{"formula": "LiSnBr3", "sg": "P21/m", "case": "+2.25% shear strain between [100] and [010]", "xc": "HSE06 hybrid DFT", "calculated Eg [eV]": 3.28}
{"formula": "FIRb", "sg": "#139", "xc": "GW (G0W0@r2SCAN)", "calculated Eg [eV]": 4.23}
{"formula": "Mg4Cd2TeSe5", "sg": "P1", "case": "+1% uniaxial strain along [001]", "xc": "TPSSh", "calculated Eg [eV]": 2.54}
{"formula": "Rb2AgCl7", "sg": "I4/mmm", "xc": "DFT (PBEsol)", "calculated Eg [eV]": 0.86}
{"formula": "AlCuRu", "sg": "#164", "xc": "rVV10", "calculated Eg [eV]": 0.00}
{"formula": "AgInSeS", "sg": "I212121", "xc": "r2SCAN meta-GGA", "calculated Eg [eV]": 0.64}
{"formula": "NiAs-type SV", "xc": "mBEEF", "calculated Eg [eV]": 0.00}
{"formula": "KGaC2O6", "sg": "R-3", "xc": "vdW-DF2", "calculated Eg [eV]": 3.37}
{"formula": "ordered AlP0.5As0.5", "sg": "#26", "xc": "CAM-B3LYP", "calculated Eg [eV]": 5.19}
{"formula": "HfOSc2V", "sg": "#123", "case": "same cell size and shape as Sc2HfNbO", "xc": "DFT (PBEsol)", "calculated Eg [eV]": 0.00}
{"formula": "N3ScW", "sg": "#11", "case": "same cell size and shape as YWN3", "xc": "r2SCAN meta-GGA", "calculated Eg [eV]": 1.64}
{"formula": "GeO4Ti", "sg": "#65", "case": "P = 10 GPa", "xc": "SCAN+rVV10", "calculated Eg [eV]": 1.76}
{"formula": "Hf2MoPt", "sg": "#123", "xc": "HSE06 hybrid DFT", "calculated Eg [eV]": 0.00}
{"formula": "Cd3ZnSTe3", "sg": "R3m", "case": "-1.5% biaxial strain in the (11-20) plane", "xc": "HSE06 hybrid DFT", "calculated Eg [eV]": 1.16}
{"formula": "delafossite CuInO2", "sg": "R-3m", "case": "-0.5% uniaxial strain along [0001]", "xc": "evGW@r2SCAN", "calculated Eg [eV]": 2.15}
{"formula": "B3 BeSe", "case": "+1.6% biaxial strain parallel to (110)", "xc": "HSE06 hybrid DFT", "calculated Eg [eV]": 3.45, "experimental value": "unstrained BeSe (F-43m): band gap = 4.2 eV"}